{"compound": "orthorhombic Ga3Ca2", "space_group": "Immm", "method": "HSE06", "electronic density of states near the Fermi level (within about 0.2 eV) [states/eV per atom]": 0.467}
{"compound": "rhombohedral InPd3Ca2", "space_group": "R-3m", "method": "HSE06", "electronic density of states near the Fermi level (within about 0.2 eV) [states/eV per atom]": 0.376, "shear modulus (VRH average) [GPa]": 33.44, "polycrystalline Young's modulus (Hill) [GPa]": 88.10, "C11 [GPa]": 127.4, "C12 [GPa]": 41.71, "C13 [GPa]": 57.76}
{"compound": "monoclinic Ga3InAsSb3", "space_group": "Cm", "system": "P = 6 GPa", "method": "HISS+SOC", "electronic density of states near the Fermi level (within about 0.2 eV) [states/eV per atom]": 0.319}
{"compound": "orthorhombic CoYLa", "space_group": "Immm", "system": "+1.6% [100] uniaxial strain, lateral dimensions fixed", "method": "r²SCAN", "electronic density of states near the Fermi level (within about 0.2 eV) [states/eV per atom]": 0.870, "strain energy per atom [meV per atom]": 2.021, "uniaxial stress (tension positive) [GPa]": 1.354}
{"compound": "trigonal IrRuMoO6", "space_group": "P3m1", "method": "PBEsol+U", "electronic density of states near the Fermi level (within about 0.2 eV) [states/eV per atom]": 0.259, "electron spin polarization in an energy window around EF [%]": 4.32, "largest atomic spin magnetic moment [μB]": 1.884}
{"compound": "NbWCr2", "space_group": "Fm-3m", "method": "GGA-PBEsol", "electronic density of states near the Fermi level (within about 0.2 eV) [states/eV per atom]": 0.619, "mean Fermi speed [10⁵ m/s]": 5.183, "shear modulus (VRH average) [GPa]": 103.2, "polycrystalline Young's modulus (Hill) [GPa]": 273.8, "C11 [GPa]": 472.1, "C12 [GPa]": 158.3}
{"compound": "monoclinic GaNi4Nb", "space_group": "C2/m", "method": "r²SCAN", "electronic density of states near the Fermi level (within about 0.2 eV) [states/eV per atom]": 0.647}
{"compound": "orthorhombic AgIrCaBaN", "space_group": "Imma", "system": "biaxially strained by +1% in the (001) plane", "method": "r2SCAN+SOC", "electronic density of states near the Fermi level (within about 0.2 eV) [states/eV per atom]": 0.432}
{"compound": "Pd3In2", "space_group": "I4/mmm", "system": "on the lattice of Pd3Al2", "method": "r²SCAN", "electronic density of states near the Fermi level (within about 0.2 eV) [states/eV per atom]": 0.297}
{"compound": "monoclinic VTiGe2Si2", "space_group": "C2", "system": "at the lattice parameters of TiNbGe2Si2", "method": "GGA-PBEsol", "electronic density of states near the Fermi level (within about 0.2 eV) [states/eV per atom]": 0.413, "orientationally averaged unscreened plasma frequency [eV]": 3.557, "mean ρ0 × λ over crystal directions [10⁻¹⁶ Ω m²]": 20.19}
{"compound": "orthorhombic LiAuCa", "space_group": "Imm2", "system": "P = 4.5 GPa", "method": "HSE06", "electronic density of states near the Fermi level (within about 0.2 eV) [states/eV per atom]": 0.380}
{"compound": "TaIrSi2", "space_group": "Pmc21", "method": "optPBE-vdW", "electronic density of states near the Fermi level (within about 0.2 eV) [states/eV per atom]": 0.319}
{"compound": "trigonal ZrHf2SeTe5", "space_group": "P3m1", "system": "P = 4 GPa", "method": "HSE06+D3(BJ)", "electronic density of states near the Fermi level (within about 0.2 eV) [states/eV per atom]": 0.210}
{"compound": "cubic ZnPtV6", "space_group": "Pm-3", "method": "LDA", "electronic density of states near the Fermi level (within about 0.2 eV) [states/eV per atom]": 1.344}
{"compound": "orthorhombic SnVTi2", "space_group": "Ama2", "method": "HSE06", "electronic density of states near the Fermi level (within about 0.2 eV) [states/eV per atom]": 0.966}
{"compound": "WRh3Al4", "space_group": "Pmmm", "method": "r²SCAN", "electronic density of states near the Fermi level (within about 0.2 eV) [states/eV per atom]": 0.321}